DFT results

We ran transition-state theory on optB88-vdW//r2SCAN+rVV10 on the reaction N-H* + MoO2Cl2 → N-MoO2Cl* + HCl at a full inhibitor layer of benzenethiol (bound by PhSH + NH2* → C6H5S* + NH3; 3.4 per nm²) on a-Si3N4 surface bearing 4.3 NH2 groups and 4.3 NH groups per nm² (1.16 nm² surface unit cell, gas-phase pressure of 10 Pa) (remark: not checked against measurements; its edge-sharing tetrahedra may be unusually reactive; one patch of a glass that a learned potential made; the slab has a lower form; with estimated vibrations) and found that its Arrhenius activation energy of the reaction from the adsorbed state (400 °C) is 1.40 eV, its log10 of the rate constant of the reaction from the adsorbed state in s⁻¹ (400 °C) is 2.8, its log10 of the reverse rate constant in s⁻¹ (400 °C) is 9.4, its Arrhenius activation energy of desorption of the gaseous product (400 °C) is 0.33 eV, its log10 of the rate constant of desorption of the gaseous product in s⁻¹ (400 °C) is 12.9 and its log10 of the reaction probability per collision (400 °C) is -10.1.
We ran transition-state theory on HSE06-D3(BJ)//r2SCAN+rVV10 on the reaction O-H* + Hf(NMe2)4 → O-Hf(NMe2)3* + HNMe2 (Hf(NMe2)4 = tetrakis(dimethylamido)hafnium) at a full inhibitor layer of pivalic acid (bound by tBuCOOH + OH* → C5H9O2* + H2O; 2.8 per nm²) on amorphous SiO2 with 4.1 OH per nm² (1.45 nm² cell, gas at 10 Pa) (remark: not checked against measurements; an unconfirmed saddle; one patch of a glass that a learned potential made; the slab has a lower form; with estimated vibrations) and found that its Arrhenius activation energy of the reaction from the adsorbed state (250 °C) is 0.65 eV, its log10 of the rate constant of the reaction from the adsorbed state in s⁻¹ (250 °C) is 1.5, its log10 of the reverse rate constant in s⁻¹ (250 °C) is 10.0 and its log10 of the reaction probability per collision (250 °C) is -11.4.
We ran transition-state theory on rev-vdW-DF2//r2SCAN+rVV10 on the reaction MoCp2H2 → C10H11Mo* + H* (by C-H scission; MoCp2H2 = bis(cyclopentadienyl)dihydridomolybdenum) on clean Ru(0001) (1.01 nm² surface unit cell, gas-phase pressure of 10 Pa) (remark: this method missed its lab check on sticking probabilities; crowded by its periodic images; the adsorbed molecule has a nearly broken bond) and found that its Arrhenius activation energy of the reaction from the adsorbed state (250 °C) is 0.73 eV and its log10 of the rate constant of the reaction from the adsorbed state in s⁻¹ (250 °C) is 6.1.